Simulation summary

1. Pd6Cu2Ge (C2/m), As substituting for Ge, 1 in 4: HSE density of states within about 0.4 eV of the Fermi level 0.330 states/eV per atom